With DFT-HSE06, we obtain for interstitial hydrogen near the HfO2/Ge(001) heterointerface (2.3 Å into the Ge from interface 2, lower (001) face of Ge against HfO2, bonded to 2 Ge at charge +1 and to 1 Ge at charge -1) (remark: one site in one model; a metastable level; this method missed its lab check) an E − E_v of Ge for the vertical +1 → 0 transition of 0.59 eV, an E(q = 0, geometry of q = +1) − E(q = 0, relaxed geometry) of 0.17 eV, an E − E_v of Ge for the vertical 0 → +1 transition of 0.25 eV, an E(q = +1, geometry of q = 0) − E(q = +1, relaxed geometry) of 0.18 eV and a configuration coordinate displacement ΔQ for the +1/0 transition of 3.4 amu^½ Å.
Calculations on a Si dangling bond (backed by two O and one Ge) near the interface of SiO2 on Ge(001) (1.1 Å into the amorphous SiO2 from interface 2) with DFT-HSE06 (remark: one site in one model; one charge is only metastable; a nearby site is lower; a lower state of another sort isn't counted; this method missed its lab check) yield an E − E_v of Ge for the vertical -1 → 0 transition of 0.46 eV, an E(q = 0, geometry of q = -1) − E(q = 0, relaxed geometry) of 0.47 eV and a configuration coordinate displacement ΔQ for the 0/-1 transition of 4.0 amu^½ Å.